First-principles data

Compound & Space group & Theory & Result \\
\hline
K$_{3}$SbSeS$_{3}$ & R3c & r²SCAN+rVV10 & rms displacement at 298 K (K, c) 0.215 Å; rms displacement at 298 K (K, perpendicular to c) 0.180 Å; rms displacement at 298 K (Sb, c) 0.135 Å; rms displacement at 298 K (Sb, perpendicular to c) 0.129 Å; rms displacement at 298 K (Se, c) 0.137 Å; rms displacement at 298 K (Se, perpendicular to c) 0.171 Å \\
ErNaCl$_{4}$ & P2/c & r²SCAN+rVV10 & rms displacement at 298 K (Cl, a) 0.172 Å; rms displacement at 298 K (Cl, b) 0.166 Å; rms displacement at 298 K (Cl, c) 0.158 Å \\
Zr$_{2}$O$_{9}$As$_{2}$ & C2/m & r²SCAN & rms displacement at 298 K (O, a) 0.104 Å; rms displacement at 298 K (O, b) 0.109 Å; rms displacement at 298 K (O, c) 0.110 Å \\
MgCuP$_{2}$O$_{7}$ & P$\bar{1}$ & r²SCAN & rms displacement at 298 K (Cu, a) 0.081 Å; rms displacement at 298 K (Cu, b) 0.069 Å; rms displacement at 298 K (Cu, c) 0.107 Å; rms displacement at 298 K (Mg, a) 0.075 Å; rms displacement at 298 K (Mg, b) 0.070 Å; rms displacement at 298 K (Mg, c) 0.085 Å \\
V$_{3}$SrO$_{7}$ & Pnma & r²SCAN+U & rms displacement at 298 K (Sr, a) 0.101 Å; rms displacement at 298 K (Sr, b) 0.089 Å; rms displacement at 298 K (Sr, c) 0.111 Å; rms displacement at 298 K (V, a) 0.105 Å; rms displacement at 298 K (V, b) 0.067 Å; rms displacement at 298 K (V, c) 0.072 Å \\
TlRbSiS$_{3}$ & C2/m & r²SCAN+rVV10 & rms displacement at 298 K (Rb, a) 0.176 Å; rms displacement at 298 K (Rb, b) 0.168 Å; rms displacement at 298 K (Rb, c) 0.162 Å; rms displacement at 298 K (Tl, a) 0.169 Å; rms displacement at 298 K (Tl, b) 0.195 Å; rms displacement at 298 K (Tl, c) 0.160 Å \\
Ga$_{2}$H$_{3}$P$_{3}$O$_{9}$ & P6$_{3}$/m & r²SCAN & rms displacement at 298 K (O, c) 0.097 Å; rms displacement at 298 K (O, perpendicular to c) 0.118 Å \\
Mo$_{2}$Na$_{2}$O$_{7}$ & Cmce & r²SCAN & rms displacement at 298 K (O, a) 0.111 Å; rms displacement at 298 K (O, b) 0.119 Å; rms displacement at 298 K (O, c) 0.126 Å \\